SiCl3CH3_ads on cobalt (0001) by r²SCAN+rVV10//rev-vdW-DF2 (remark: the same calculation in rev-vdW-DF2 missed its lab check on binding energies) → Gibbs adsorption energy within the harmonic approximation at 200 °C and 10 Pa 0.60 eV, Gibbs adsorption energy within the harmonic approximation at 300 °C and 10 Pa 0.84 eV, Gibbs adsorption energy within the harmonic approximation at 400 °C and 10 Pa 1.07 eV
Rh(EtCp)(cod) adsorbed on Rh(100), cod: 1,5-cyclooctadiene by r²SCAN+rVV10//rev-vdW-DF2 (remark: the same calculation in rev-vdW-DF2 missed its lab check on binding energies; an adsorbed state has a lower form, perhaps behind a barrier) → Gibbs adsorption energy within the harmonic approximation at 200 °C and 10 Pa -1.12 eV, Gibbs adsorption energy within the harmonic approximation at 300 °C and 10 Pa -0.84 eV, Gibbs adsorption energy within the harmonic approximation at 400 °C and 10 Pa -0.56 eV
HI on Al-terminated Ni2Al3(10-11) by optB88-vdW//rev-vdW-DF2 (remark: the same calculation in rev-vdW-DF2 missed its lab check on binding energies; some starts fell apart, so it may be short-lived) → Gibbs adsorption energy within the harmonic approximation at 200 °C and 10 Pa 0.57 eV, Gibbs adsorption energy within the harmonic approximation at 300 °C and 10 Pa 0.78 eV, Gibbs adsorption energy within the harmonic approximation at 400 °C and 10 Pa 0.99 eV
MoO2Br on a tetragonal MoSi2(110) surface terminated by both Mo and Si atoms by RPBE//rev-vdW-DF2 (remark: the same calculation in rev-vdW-DF2 missed its lab check on binding energies) → Gibbs adsorption energy within the harmonic approximation at 200 °C and 10 Pa -1.64 eV, Gibbs adsorption energy within the harmonic approximation at 300 °C and 10 Pa -1.34 eV, Gibbs adsorption energy within the harmonic approximation at 400 °C and 10 Pa -1.05 eV
CH3NH2 adsorbed on Al-terminated D023-ZrAl3(110) by RPBE//rev-vdW-DF2 (remark: the same calculation in rev-vdW-DF2 missed its lab check on binding energies) → Gibbs adsorption energy within the harmonic approximation at 200 °C and 10 Pa 0.58 eV, Gibbs adsorption energy within the harmonic approximation at 300 °C and 10 Pa 0.82 eV, Gibbs adsorption energy within the harmonic approximation at 400 °C and 10 Pa 1.06 eV
CHCOH on the (001) face of Al/Cu-terminated η2-CuAl in the b < c < a setting by optB88-vdW//rev-vdW-DF2 (remark: the same calculation in rev-vdW-DF2 missed its lab check on binding energies) → Gibbs adsorption energy within the harmonic approximation at 200 °C and 10 Pa -1.40 eV, Gibbs adsorption energy within the harmonic approximation at 300 °C and 10 Pa -1.13 eV, Gibbs adsorption energy within the harmonic approximation at 400 °C and 10 Pa -0.86 eV
CH3F adsorbate on the Al/Ru-terminated RuAl(110) facet by rev-vdW-DF2 (remark: this method missed its lab check on binding energies) → Gibbs adsorption energy within the harmonic approximation at 200 °C and 10 Pa 0.75 eV, Gibbs adsorption energy within the harmonic approximation at 300 °C and 10 Pa 0.95 eV, Gibbs adsorption energy within the harmonic approximation at 400 °C and 10 Pa 1.14 eV
C2H2 adsorbed on the Al/Cu-terminated (101) surface of θ-CuAl2 by RPBE//rev-vdW-DF2 (remark: the same calculation in rev-vdW-DF2 missed its lab check on binding energies) → Gibbs adsorption energy within the harmonic approximation at 200 °C and 10 Pa -0.19 eV, Gibbs adsorption energy within the harmonic approximation at 300 °C and 10 Pa 0.07 eV, Gibbs adsorption energy within the harmonic approximation at 400 °C and 10 Pa 0.32 eV
Si2H6 adsorbed on the (010) surface of NiSi with mixed Ni/Si termination (lattice parameters b < a < c) by RPBE//rev-vdW-DF2 (remark: the same calculation in rev-vdW-DF2 missed its lab check on binding energies; an adsorbate has partly split) → Gibbs adsorption energy within the harmonic approximation at 200 °C and 10 Pa 0.78 eV, Gibbs adsorption energy within the harmonic approximation at 300 °C and 10 Pa 1.05 eV, Gibbs adsorption energy within the harmonic approximation at 400 °C and 10 Pa 1.32 eV
Al(Me-amd)(C2H5)2 adsorption on the Al/Ni-terminated (110) surface of NiAl, Me-amd: N,N'-dimethylacetamidinate by r²SCAN+rVV10//rev-vdW-DF2 (remark: the same calculation in rev-vdW-DF2 missed its lab check on binding energies) → Gibbs adsorption energy within the harmonic approximation at 200 °C and 10 Pa 0.08 eV
adsorbed HfF3 on the silicon-terminated (210) surface of HfSi (indexed with b < c < a) by r²SCAN+rVV10//rev-vdW-DF2 (remark: the same calculation in rev-vdW-DF2 missed its lab check on binding energies) → Gibbs adsorption energy within the harmonic approximation at 200 °C and 10 Pa -2.19 eV, Gibbs adsorption energy within the harmonic approximation at 300 °C and 10 Pa -1.91 eV, Gibbs adsorption energy within the harmonic approximation at 400 °C and 10 Pa -1.64 eV
NO adsorbate on the Si/Ti-terminated Ti5Si3(0001) facet by optB88-vdW//rev-vdW-DF2 (remark: the same calculation in rev-vdW-DF2 missed its lab check on binding energies; the program warned about an electronic state) → Gibbs adsorption energy within the harmonic approximation at 200 °C and 10 Pa -3.43 eV, Gibbs adsorption energy within the harmonic approximation at 300 °C and 10 Pa -3.18 eV, Gibbs adsorption energy within the harmonic approximation at 400 °C and 10 Pa -2.92 eV
Ti(CH3)Cl3 on Al-terminated Al3Ti(110) by optB88-vdW//rev-vdW-DF2 (remark: the same calculation in rev-vdW-DF2 missed its lab check on binding energies) → Gibbs adsorption energy within the harmonic approximation at 200 °C and 10 Pa -0.77 eV, Gibbs adsorption energy within the harmonic approximation at 300 °C and 10 Pa -0.48 eV, Gibbs adsorption energy within the harmonic approximation at 400 °C and 10 Pa -0.19 eV